DFT results

* amorphous oxide of In and Zn in the atomic ratio 2:1, O atom (of a hydroxyl; neighbours Zn at 1.96 Å (which has 4 O), In at 2.18 Å (6 O); H at 0.979 Å; 0.98 Å from the defect) at interstitial H (charge +1; as a hydroxyl; nearest metals Zn at 2.4 Å, Zn at 2.5 Å, In at 2.6 Å, Zn at 2.6 Å and Zn at 3.0 Å): LAK with a full core hole on r²SCAN geometries (remark: such values missed their lab check; a learned potential made the glass) O K-edge NEXAFS onset shift referenced to the same atom without the defect 1.81 eV, change in oxygen K-edge X-ray absorption centroid energy from that of the same atom without the defect 1.33 eV